Calculated properties

Crystal & Symmetry & Case & Functional & Band gap used in the calculation (HSE06 with spin-orbit coupling) [eV] \\
\hline
Be2HgTe3 & Cc & - & r²SCAN's bands fitted to HSE06's (with spin-orbit coupling) & 1.84 \\
stannite CdCu2SiTe4 & - & - & r²SCAN's bands fitted to HSE06's (with spin-orbit coupling) & 1.13 \\
Ca3SnTe4 & R-3m & temperature: 600, bands: hse06, carriers: holes, doping: 19 & r²SCAN's bands fitted to HSE06's (with spin-orbit coupling) & 1.70 \\
BiSbTe3 & P2/m & - & r²SCAN's bands fitted to HSE06's (with spin-orbit coupling) & 0.12 \\
kesterite Ag2GeS4Zn & I-4 & temperature: 900, bands: hse06, carriers: electrons, doping: 19 & r²SCAN's bands fitted to HSE06's (with spin-orbit coupling) & 2.16 \\
tetragonal S2Si & - & - & r²SCAN's bands fitted to HSE06's (with spin-orbit coupling) & 4.27 \\
chalcopyrite CuGaTe2 & I-42d & - & r²SCAN's bands fitted to HSE06's (with spin-orbit coupling) & 1.13 \\
AgBi2ClSe3 & P2_1/m & - & r²SCAN's bands fitted to HSE06's (with spin-orbit coupling) & 0.81 \\
1T-S2Zr & - & temperature: 600, bands: hse06, carriers: holes, doping: 19 & r²SCAN's bands fitted to HSE06's (with spin-orbit coupling) & 1.66 \\
Cd2HgMgSe4 & I-42m & - & r²SCAN's bands fitted to HSE06's (with spin-orbit coupling) & 1.50 \\
Cu2Te4Tl2Zr & C222 & - & r²SCAN's bands fitted to HSE06's (with spin-orbit coupling) & 0.99 \\
M'-O4TaY & - & - & r²SCAN's bands fitted to HSE06's (with spin-orbit coupling) & 5.68 \\